Computed values

According to PBEsol on HSE06 geometries, a nearest-neighbor F(O)–Fᵢ pair in bixbyite In₂O₃ [#206] (charge +1, spin 1/2, about C1 symmetry, nucleus: In with 6 O at 2.08 to 2.26 Å, 2.16 Å from the atom with the most spin) has a quadrupole coupling eQVzz/h of ¹¹⁵In of 227 MHz and a net spin on the atom (in its Voronoi cell) of -0.004 electrons.
At the DD-PBE0 on HSE06 geometries level, a nearest-neighbor Ga(Zn)–Zn(Ga) pair in InGaZnO₄ [#10] (Ga and Zn ordered in rows, charge +1, spin 1/2, about C1 symmetry, nucleus: In with 6 O at 2.15 to 2.21 Å, 4.68 Å from the atom with the most spin) shows a quadrupole coupling eQVzz/h of ¹¹⁵In of 143 MHz and a net spin on the atom (in its Voronoi cell) of 0.000 electrons.